Simulation summary

Compound, Space group, Functional, Result, measured
Li₂MnCr₃O₈, C2/m, r2SCAN+U, atomic volume 9.8 Å³/atom, -
Ca3Ti2O7, Cmcm, r²SCAN, formation enthalpy -3.39 eV atom⁻¹, Ca3Ti2O7 (Cmc21): formation enthalpy -3.412 eV/atom (298 K)